[r2SCAN+rVV10] Si0.5Ge0.5(100) decorated with OH on each dimer's Si atom and H on its Ge atom, zigzag along the row, band of the bend of OH bonded to Si (mixed with the Si-O stretch of OH bonded to Si; 2 modes per cell) at the reacting site after the step O-H* + HfCl4 → O-HfCl3* + HCl, 1.2 nm² supercell (remark: not checked against measurements; one random arrangement of the alloy; the product may have lower forms): I_IR per cell (E ⊥ surface) = 83 km/mol
[DFT-PBEsol] α-cristobalite SiO2(101) surface with 4.9 single silanol groups per nm², band of the antisymmetric deformation of CH3 bonded to N (8 modes per cell) at the reacting site after the step Hf-O-H* + SiH(NMe2)3 → Hf-O-SiH(NMe2)2* + HNMe2 (earlier: HfCl4 binds at O-H and loses Cl as HCl, then H2O replaces the grafted group's Cl with OH, releasing HCl (three times)), 1.6 nm² supercell (remark: not checked against measurements; the product may have lower forms; rough, from few k-points): I_IR per cell (in-plane, x + y) = 96 km/mol
[DFT-PBEsol] β-Si3N4(0001) with 6.0 NH2 and 6.0 NH per nm², band of the bend of NH bonded to two Si (mixed with the antisymmetric Si-N stretch of NH bonded to two Si; the higher in wavenumber of 2 such; 2 modes per cell) at the reacting site after the step Mo(CO)6 → Mo(CO)5* + CO, 1.5 nm² cell (remark: not checked against measurements; the product may have lower forms): I_IR per cell (E ⊥ surface) = 23 km/mol
[DFT-PBEsol] clean Ge(001)-2×1, band of the antisymmetric Si-Cl stretch of Cl bonded to Si (mixed with the bend of GeH bonded to three Ge; 2 modes per cell) at the reacting site after the step SiH2Cl2(g) → SiHCl2* + H* (at the two atoms of one dimer (bare Ge and bare Ge)), 2.6 nm² cell (remark: not checked against measurements; the product may have lower forms): I_IR per cell (E ⊥ surface) = 0.0 km/mol